Computed values

[DFT (r2SCAN)] Ni3Pt in Cmcm: nearest-neighbour Ni–Pt distance = 2.50 angstrom, Ni–Ni nearest-neighbor distance = 2.51 angstrom
[DFT (r2SCAN)] Y2Co4AlGe3 in P-4m2: nearest-neighbour Co–Ge distance = 2.35 angstrom, nearest-neighbour Co–Al distance = 2.40 angstrom, nearest-neighbour Y–Co distance = 3.03 angstrom
[DFT (r2SCAN)] NdMn2Si2 in I4/mmm: Si–Si nearest-neighbor distance = 2.46 angstrom, nearest-neighbour Mn–Si distance = 2.48 angstrom, nearest-neighbour Nd–Si distance = 3.16 angstrom
[DFT (r2SCAN)] NbNiCuZn in F-43m: nearest-neighbour Nb–Cu distance = 2.58 angstrom, nearest-neighbour Nb–Ni distance = 2.58 angstrom, nearest-neighbour Ni–Zn distance = 2.58 angstrom
[r²SCAN+rVV10] Tl2GeIBr3 in I4mm: nearest-neighbour Ge–Br distance = 2.68 angstrom, nearest-neighbour Ge–I distance = 3.10 angstrom, nearest-neighbour Tl–Br distance = 3.23 angstrom, nearest-neighbour Tl–I distance = 3.30 angstrom
[r²SCAN+rVV10] C12H16O3 in P-1: nearest-neighbour H–O distance = 0.97 angstrom, nearest-neighbour C–H distance = 1.08 angstrom, nearest-neighbour C–O distance = 1.23 angstrom, C–C nearest-neighbor distance = 1.38 angstrom
[r²SCAN+rVV10] LaSc5Sb6 in C2/m: nearest-neighbour Sc–Sb distance = 2.87 angstrom, nearest-neighbour La–Sb distance = 3.12 angstrom
[r²SCAN+U] CaNiSnO(PO4)2 in Pnma: nearest-neighbour P–O distance = 1.52 angstrom, nearest-neighbour Sn–O distance = 1.94 angstrom, nearest-neighbour Ni–O distance = 2.05 angstrom, nearest-neighbour Ca–O distance = 2.30 angstrom
[DFT (r2SCAN)] Y4Ag3Au in P4/mmm: nearest-neighbour Y–Au distance = 3.10 angstrom, nearest-neighbour Y–Ag distance = 3.13 angstrom
[r²SCAN+rVV10] C13H16N2O6S in P1: nearest-neighbour H–O distance = 1.01 angstrom, nearest-neighbour C–H distance = 1.08 angstrom, nearest-neighbour O–N distance = 1.22 angstrom, nearest-neighbour C–O distance = 1.23 angstrom, C–C nearest-neighbor distance = 1.39 angstrom, nearest-neighbour O–S distance = 1.44 angstrom
[r²SCAN+rVV10] V4SbTe8 in F-43m: nearest-neighbour V–Te distance = 2.69 angstrom, nearest-neighbour Sb–Te distance = 2.83 angstrom
[DFT (r2SCAN)] YIr2Al5 in Immm: nearest-neighbour Ir–Al distance = 2.41 angstrom, nearest-neighbour Y–Ir distance = 3.14 angstrom
[DFT (r2SCAN)] YFeGe3 in Cmcm: nearest-neighbour Fe–Ge distance = 2.45 angstrom, nearest-neighbour Y–Ge distance = 2.95 angstrom
[DFT (r2SCAN)] Cs4PrAc3O8 in R-3m: nearest-neighbour Pr–O distance = 2.48 angstrom, nearest-neighbour Ac–O distance = 2.54 angstrom, nearest-neighbour Cs–O distance = 3.16 angstrom
[DFT (r2SCAN)] SrCo5As3 in Cmcm: nearest-neighbour Co–As distance = 2.29 angstrom, Co–Co nearest-neighbor distance = 2.39 angstrom, nearest-neighbour Sr–As distance = 3.13 angstrom
[DFT (r2SCAN)] CaTa6C3S6 in C2/m: nearest-neighbour Ta–C distance = 2.23 angstrom, nearest-neighbour Ta–S distance = 2.51 angstrom, nearest-neighbour Ca–S distance = 2.79 angstrom
[DFT (r2SCAN)] MgAu2Zn in Fm-3m: nearest-neighbour Au–Zn distance = 2.77 angstrom, nearest-neighbour Mg–Au distance = 2.77 angstrom
[r²SCAN+rVV10] Tl5At2Cl3 in C2/m: nearest-neighbour Tl–Cl distance = 3.06 angstrom, nearest-neighbour Tl–At distance = 3.54 angstrom
[r²SCAN+rVV10] Ba4InBi4 in P42/nmc: nearest-neighbour In–Bi distance = 2.93 angstrom, nearest-neighbour Ba–In distance = 3.48 angstrom
[r²SCAN+rVV10] Tl3Ca2PaSe6 in C2/m: nearest-neighbour Pa–Se distance = 2.78 angstrom, nearest-neighbour Ca–Se distance = 2.95 angstrom, nearest-neighbour Tl–Se distance = 3.25 angstrom
[DFT (r2SCAN)] ScMg3Pt3 in Cmmm: nearest-neighbour Sc–Pt distance = 2.71 angstrom, nearest-neighbour Mg–Pt distance = 2.73 angstrom
[r²SCAN+rVV10] Ag5Te2Se2 in C2/m: nearest-neighbour Ag–Se distance = 2.61 angstrom, Te–Te nearest-neighbor distance = 2.75 angstrom
[DFT (r2SCAN)] Dy6Co2Ga in Immm: Co–Co nearest-neighbor distance = 2.20 angstrom, nearest-neighbour Dy–Co distance = 2.70 angstrom, nearest-neighbour Dy–Ga distance = 3.00 angstrom
[r²SCAN+rVV10] Cs2TeBr2F4 in I4/mmm: nearest-neighbour Te–F distance = 2.06 angstrom, nearest-neighbour Te–Br distance = 2.78 angstrom, nearest-neighbour Cs–F distance = 2.95 angstrom